DFT results

formula & method & remark & log10 k_des(200 °C) in s⁻¹ & log10 k_des(300 °C) in s⁻¹ & log10 k_des(400 °C) in s⁻¹ \\
\hline
CH₂CHCHCH₂/Rh(100) & detailed balance with unit sticking on optB88-vdW//rev-vdW-DF2 & the same calculation in rev-vdW-DF2 missed its lab check on binding energies & -9.8 & -5.0 & -1.7 \\
AlCl adsorbate on NiAl(100), Al-terminated & detailed balance with unit sticking on r2SCAN+rVV10//rev-vdW-DF2 & the same calculation in rev-vdW-DF2 missed its lab check on binding energies & -16.1 & -10.5 & -6.7 \\
Al(CH₃CH(CH₂)CH₃)2F(ads) on Ni₂Al₃(101̄1) (Al termination) & detailed balance with unit sticking on optB88-vdW//rev-vdW-DF2 & the same calculation in rev-vdW-DF2 missed its lab check on binding energies & -5.7 & -1.4 & 1.5 \\
Al(CH₃)₂I adsorbed on Al/Cu-terminated η2-CuAl(001) (axes b < c < a) & detailed balance with unit sticking on r2SCAN+rVV10//rev-vdW-DF2 & the same calculation in rev-vdW-DF2 missed its lab check on binding energies & -1.2 & 2.1 & 4.4 \\